Simulation summary

According to MACE-MPA-0 (machine-learned potential), Co3PdNi2 [P3m1] has a volume of 12 Å³/atom.